hydroxylated α-cristobalite SiO₂(101) (4.9 OH/nm², single silanols), etch step (*O)3SiCl + H2O(g) → (*O)2SiCl(OH) + *OH (H2O breaking the Si-O back bond), 1.63 nm² slab model by HSE06-D3(BJ)//r²SCAN+rVV10 with a ωB97M-V cluster correction (remark: r2SCAN+rVV10 missed its lab check on barriers; a higher saddle may lie on the way) => ΔE‡ relative to the adsorbed reactants 1.92 eV